formula  space group  method  theoretical band gap [eV]
K₂PtTe₂  Immm  r2SCAN+rVV10  0.86